DFT results

We ran rVV10 on Hf$_3$STe$_3$Se$_2$ in P1, No. 1 and found that its lowest zone-center optical phonon frequency (negative if imaginary) is 51.95 cm⁻¹. When SrNa2SiS3Se in Cm is calculated with PET-MAD-S 1.6 (machine-learned potential), the lowest zone-center optical phonon frequency (negative if imaginary) is 69.79 cm⁻¹. We ran r2SCAN on Mg$_4$ZnS$_3$Se$_2$ in R3m, No. 160 (-0.5% biaxial strain in the (0001) plane) and found that its lowest zone-center optical phonon frequency (negative if imaginary) is 37.04 cm⁻¹, its average electronic part of the relative permittivity is 4.319, its long-wavelength refractive index n$_∞$ averaged over polarisation directions is 2.078 and its birefringence (n$_e$ − n$_o$) is -0.038. We ran PBEsol on NaZn$_2$AlS$_4$ in I$\bar{4}$2m, No. 121 and found that its lowest zone-center optical phonon frequency (negative if imaginary) is 85.28 cm⁻¹, its average electronic part of the relative permittivity is 5.115, its long-wavelength refractive index n$_∞$ averaged over polarisation directions is 2.262 and its birefringence (n$_e$ − n$_o$) is -0.029. When A15 Mo$_3$Ir (at 2.5 GPa) is calculated with HSE06, the lowest zone-center optical phonon frequency (negative if imaginary) is 81.08 cm⁻¹. We ran PBEsol on Zr$_3$Sn in Pm$\bar{3}$m, No. 221 and found that its lowest zone-center optical phonon frequency (negative if imaginary) is 148.9 cm⁻¹. We ran HSE06 on Nb$_3$Rh in Fm$\bar{3}$m, No. 225 and found that its lowest zone-center optical phonon frequency (negative if imaginary) is 171.6 cm⁻¹. When Pd$_2$AuIn$_3$ in P$\bar{3}$m1, No. 164 is calculated with rev-vdW-DF2, the lowest zone-center optical phonon frequency (negative if imaginary) is 47.23 cm⁻¹. We ran HSE06 on InGaB$_2$P$_4$ in Amm2, No. 38 and found that its lowest zone-center optical phonon frequency (negative if imaginary) is 69.76 cm⁻¹. When LaInTe2 in Amm2 is calculated with LDA, the lowest zone-center optical phonon frequency (negative if imaginary) is 22.01 cm⁻¹. When SrZrP$_2$O$_8$ in P$\bar{3}$m1, No. 164 is calculated with LDA, the lowest zone-center optical phonon frequency (negative if imaginary) is -58.89 cm⁻¹. When LaPt4Al3 in R-3m is calculated with HISS, the lowest zone-center optical phonon frequency (negative if imaginary) is 70.04 cm⁻¹. We ran PBEsol on CdZnSSe in P3m1, No. 156 (-0.8% biaxial strain in the (0001) plane) and found that its lowest zone-center optical phonon frequency (negative if imaginary) is 25.86 cm⁻¹. When Ni$_2$CuIn in P4/mmm, No. 123 is calculated with LDA, the lowest zone-center optical phonon frequency (negative if imaginary) is 127.5 cm⁻¹. We ran PBEsol on Cu$_4$SiGeS$_6$ in Cm, No. 8 and found that its lowest zone-center optical phonon frequency (negative if imaginary) is 66.89 cm⁻¹. We ran BEEF-vdW on MgLuNO in Pmc2$_1$, No. 26 (on the lattice of MgLaNO) and found that its lowest zone-center optical phonon frequency (negative if imaginary) is 80.93 cm⁻¹. We ran r2SCAN on MnCo5P in P4/mmm (remark: doubtful) and found that its lowest zone-center optical phonon frequency (negative if imaginary) is 53.99 cm⁻¹. We ran PET-OMAD-S (machine-learned potential) on Ba$_2$CuZnGa$_2$ in P$\bar{6}$m2, No. 187 and found that its lowest zone-center optical phonon frequency (negative if imaginary) is 50.14 cm⁻¹. We ran PET-OMat-S (machine-learned potential) on NiAl in Pmmn and found that its lowest zone-center optical phonon frequency (negative if imaginary) is 113.5 cm⁻¹. We ran MACE-MPA-0+D3(BJ) (machine-learned potential) on tetragonal LiYO2 in I41/amd (remark: doubtful: it relaxed to a cell whose proportions differ from the given one's by over 8%) and found that its lowest zone-center optical phonon frequency (negative if imaginary) is 52.29 cm⁻¹. We ran PBEsol on SnPb$_2$SiO$_8$ in P2/m, No. 10 and found that its lowest zone-center optical phonon frequency (negative if imaginary) is -130.6 cm⁻¹. We ran r2SCAN on In$_4$P$_2$AsSb in P$\bar{4}$m2, No. 115 and found that its lowest zone-center optical phonon frequency (negative if imaginary) is 41.69 cm⁻¹, its average κ$_L$ at room temperature is 15.48 W m⁻¹ K⁻¹, its basal-plane (⊥ c) lattice thermal conductivity at room temperature is 17.20 W m⁻¹ K⁻¹, its lattice thermal conductivity κ$_L$ along c at room temperature is 12.03 W m⁻¹ K⁻¹ and its mean phonon thermal conductivity κ$_{ph}$ at room temperature, excluding phonon-isotope scattering is 15.54 W m⁻¹ K⁻¹. When Sr$_2$YFeO$_6$ in Fm$\bar{3}$m, No. 225 is calculated with r2SCAN (remark: not the ground state), the lowest zone-center optical phonon frequency (negative if imaginary) is -123.8 cm⁻¹. We ran r2SCAN on B2 TiRu (-1.5% uniaxial strain along [111]) and found that its lowest zone-center optical phonon frequency (negative if imaginary) is 226.9 cm⁻¹.